First-principles data

pristine Mo(110), reaction CH3O3S* + H2 → MeSO3H + H* at a full inhibitor layer of methanesulfonic acid (bound by MeSO3H → CH3SO3* + ½ H2; 5.9 per nm²), 1.54 nm² surface unit cell / r2SCAN+rVV10 (remark: this method missed its lab check on layers' densities and losses; a higher saddle may lie on the way; an unconfirmed saddle) / E$_a$ from the adsorbed state 1.13 eV / saddle-point energy relative to the isolated reactants 0.79 eV / highest barrier measured from an on-path minimum 1.42 eV
amorphous HfO2 with 6.7 OH per nm², tris(methylcyclopentadienyl)yttrium adsorbed on a full inhibitor layer of aniline (bound by aniline + OH* → C6H6N* + H2O; 4.2 per nm²), less one molecule per cell,, 1.19 nm² cell / transition-state theory on rev-vdW-DF2//r2SCAN+rVV10 (remark: not checked against measurements; one patch of a glass that a learned potential made; with estimated vibrations) / activation energy for molecular desorption from the Arrhenius equation at 250 °C 0.73 eV / log10 of the rate constant for non-dissociative desorption in s⁻¹ at 150 °C 9.5 / log10 of the rate constant for non-dissociative desorption in s⁻¹ at 250 °C 11.2 / log10 of the rate constant for non-dissociative desorption in s⁻¹ at 350 °C 12.3
clean TiN(100), reaction Ru(acac)2(CO)2 → C12H13O6Ru* + H* (by C-H scission, with the H going to the surface's N; Ru(acac)2(CO)2 = bis(acetylacetonato)dicarbonylruthenium) at a full inhibitor layer of bis(dimethylamino)dimethylsilane (bound by SiMe2(NMe2)2 → SiC4H12N* + C2H6N*; 1.1 per nm²), less one molecule per cell,, 1.78 nm² supercell, gas pressure 10 Pa / transition-state theory on r2SCAN+rVV10 (remark: not checked against measurements; the product can fall back, so it assumes a further step that takes 1 s; with estimated vibrations) / log10 of the net rate per site in s⁻¹ at 150 °C, for this reaction in the absence of competing ones -12.6 / log10 of the net rate per site in s⁻¹ at 250 °C, for this reaction in the absence of competing ones -10.3 / log10 of the net rate per site in s⁻¹ at 350 °C, for this reaction in the absence of competing ones -8.7
OH-terminated amorphous InGaZnO$_4$ (6.9 OH nm⁻²), reaction Mo(PhEt)2 → Mo(PhEt)* + PhEt (Mo(PhEt)2 = bis(ethylbenzene)molybdenum), 1.16 nm² supercell, gas pressure 10 Pa / transition-state theory on optB88-vdW//r2SCAN+rVV10 (remark: r2SCAN+rVV10 missed its lab check on sticking probabilities; a lower path may exist; an electron probably moves on adsorption; crowded by its periodic images; one patch of a glass that a learned potential made; the slab has a lower form) / Arrhenius activation energy referenced to the adsorbed state at 250 °C 1.43 eV / log10(k/s⁻¹) from the adsorbed state at 250 °C -0.5
wurtzite CoO(0001) with 5.7 bridging OH per nm² (a model of cobalt's native oxide), reaction C3H9OSi* + H2O → C3H10OSi + OH* at a full inhibitor layer of (dimethylamino)trimethylsilane (bound by SiMe3(NMe2) + H* → SiC3H9* + C2H7N; 2.8 per nm²), 1.40 nm² cell / optB88-vdW//r2SCAN+rVV10 (remark: r2SCAN+rVV10 missed its lab check on layers' densities and losses; a higher saddle may lie on the way; the saddle may be that of another motion; the top comes before the co-reactant splits; this method nearly closes the oxide's gap) / saddle-point energy relative to the isolated reactants 0.26 eV
pristine W(110), (cyclopentadienyl)tris(dimethylamido)hafnium adsorbed on a full inhibitor layer of (dimethylamino)dimethyl(octyl)silane (bound by SiMe2(nOct)(NMe2) → SiC11H26N* + CH3*; 1.3 per nm²), less one molecule per cell,, 1.48 nm² surface unit cell / transition-state theory on rev-vdW-DF2//r2SCAN+rVV10 (remark: not checked against measurements; the inhibitors move aside, over an unknown barrier; with estimated vibrations) / activation energy for molecular desorption from the Arrhenius equation at 250 °C 1.88 eV / log10 of the rate constant for non-dissociative desorption in s⁻¹ at 150 °C 1.6 / log10 of the rate constant for non-dissociative desorption in s⁻¹ at 250 °C 5.9 / log10 of the rate constant for non-dissociative desorption in s⁻¹ at 350 °C 8.8
pristine Cu(111), reaction AlEt3 → C6H14Al* + H* (by C-H scission; AlEt3 = triethylaluminium) at a full inhibitor layer of aniline (bound by aniline → C6H6N* + ½ H2; 5.4 per nm²), less one molecule per cell,, 1.48 nm² supercell, gas pressure 10 Pa / transition-state theory on optB88-vdW//r2SCAN+rVV10 (remark: not checked against measurements; assumes that the H is carried off; with estimated vibrations) / log10 of the net rate per site in s⁻¹ at 150 °C, for this reaction in the absence of competing ones -4.9 / log10 of the net rate per site in s⁻¹ at 250 °C, for this reaction in the absence of competing ones -4.2 / log10 of the net rate per site in s⁻¹ at 350 °C, for this reaction in the absence of competing ones -3.6
pristine Ru(0001), reaction Ru(EtCp)2 → C14H17Ru* + H* (by C-H scission; Ru(EtCp)2 = bis(ethylcyclopentadienyl)ruthenium) at a full inhibitor layer of 1-hexene (bound by BuCHCH2 → C6H11* + ½ H2; 4.4 per nm²), 1.57 nm² surface unit cell / r2SCAN+rVV10 / interatomic distance between the reacting carbon and hydrogen atoms at the transition state 1.58 Å / interatomic distance between the reacting hydrogen and ruthenium atoms at the transition state 2.40 Å / interatomic distance between the reacting carbon and ruthenium atoms at the transition state 2.34 Å
amorphous SiO2 with 4.1 OH per nm², reaction O-H* + HfCl4 → O-HfCl3* + HCl at a full inhibitor layer of (dimethylamino)dimethyl(octyl)silane (bound by SiMe2(nOct)(NMe2) + H* → SiC10H23* + C2H7N; 2.8 per nm²), 1.45 nm² cell / r2SCAN+rVV10 (remark: one patch of a glass that a learned potential made; the slab has a lower form) / q$_B$(reacting O, TS) from Bader charge analysis -1.50 e / q$_B$(reacting H, TS) from Bader charge analysis 0.45 e / q$_B$(reacting Hf, TS) from Bader charge analysis 2.54 e / q$_B$(reacting Cl, TS) from Bader charge analysis -0.45 e
OH-terminated amorphous Al$_2$O$_3$ (7.2 OH nm⁻²), reaction GeCl4 → GeCl3* + Cl* (with one of the surface's OH pulled off it and onto the Ge, so that the unit has no bond to the surface), 1.11 nm² supercell, gas pressure 10 Pa / transition-state theory on ωB97M-V//r2SCAN+rVV10 (remark: r2SCAN+rVV10 missed its lab check on sticking probabilities; a lower path may exist; includes a surface proton's move; one patch of a glass that a learned potential made; the saddle may be that of another motion; the slab has a lower form; with estimated vibrations) / log10(k/s⁻¹) from the adsorbed state at 250 °C 4.0
Si(100)-(2×1):NH$_2$,H (one pair per dimer, NH$_2$ confined to one side of the dimer row), reaction Si-H* + MoOCl4 → Si-(MoOCl4·H)*, 1.18 nm² supercell, gas pressure 10 Pa / transition-state theory on rev-vdW-DF2//r2SCAN+rVV10 (remark: this method missed its lab check on sticking probabilities; an electron probably moves on adsorption; with estimated vibrations) / log10(k/s⁻¹) from the adsorbed state at 250 °C 2.5
a-Si$_3$N$_4$ surface bearing 4.3 NH$_2$ groups and 4.3 NH groups per nm², reaction [C6H5O]* + HfCl4 → Cl* + [C6H5O]HfCl3 at a full inhibitor layer of phenol (bound by phenol → C6H5O* + H*; 1.7 per nm²), 1.16 nm² supercell, gas pressure 10 Pa / transition-state theory on optB88-vdW//r2SCAN+rVV10 (remark: not checked against measurements; its edge-sharing tetrahedra may be unusually reactive; one patch of a glass that a learned potential made; the slab has a lower form; with estimated vibrations) / log10(k/s⁻¹) from the adsorbed state at 250 °C -6.7